DFT results

DFT-r2SCAN gives the (0001) W$_3$Te$_4$ surface [R-3] (7.8 Å film) a surface energy γ of 0.7 J/m². GAM gives the (010) ZrCuGa surface [Pnma] (4.1 Å film) (remark: doubtful: it includes the strain energy of another functional's geometry) a surface energy γ of 1.7 J/m². DFT-r2SCAN predicts that the (10-11) surface of Sc2Ag2C [R-3m] (11.2 Å film) (remark: doubtful: the cells may differ in a second way, such as a distortion that only some of them made, so their differences needn't come from the stated change) has a surface energy γ of 1.1 J/m². DFT-PBEsol gives the (110) vacancy-ordered double perovskite Rb$_2$PdBr$_6$ surface (7.3 Å film) a surface energy γ of 0.1 J/m². SOGGA gives the (11-20) surface of Mg2CdHgTe4 [P3m1] (11.4 Å film) (remark: doubtful: it includes the strain energy of another functional's geometry) a surface energy γ of 0.3 J/m². DFT-HSE06 predicts that the (010) surface of Sr2ScNbO6 [P21/c] (11.4 Å film) has a surface energy γ of 1.2 J/m². SG4 gives the (001) Ta$_2$Pt$_4$Ni$_3$ surface [C2/m] (22.6 Å film) (remark: doubtful: it includes the strain energy of another functional's geometry) a surface energy γ of 2.8 J/m². DFT-PBEsol predicts that the (100) AgTeI surface [C2/m] (10.9 Å film) has a surface energy γ of 0.1 J/m². HISS gives the (010) surface of SrCa2In2Ge [Cmcm] (5.8 Å film) (remark: doubtful: it includes the strain energy of another functional's geometry) a surface energy γ of 0.4 J/m². PET-OMat-S (machine-learned potential) gives the (11-20) MnFe surface [P-6m2] (6.1 Å film) a surface energy γ of 2.9 J/m². PET-OMAD-S+D3(BJ) (machine-learned potential) gives the (11-20) LiVSe$_2$ surface [R3m] (10.1 Å film) a surface energy γ of 1.6 J/m². DFT-r2SCAN gives the (100) SrAg$_2$Zn$_2$ surface [P4/nmm] (4.5 Å film) a surface energy γ of 0.8 J/m².